Crystal & Space group & Case & Method & Remark & PL band width W(0 K) for electron capture by the +2 state [eV] \\
\hline
monoclinic hafnium oxide & P2$_{1}$/c, monoclinic & interstitial boron, μ$_{tot}$(q = +2) = 1 μB, μ$_{tot}$(q = +1) = 0 μB, q = +1 in a metastable atomic configuration & DD-r2SCAN & one charge is never the lowest (negative U); such values missed their lab check & 0.53 \\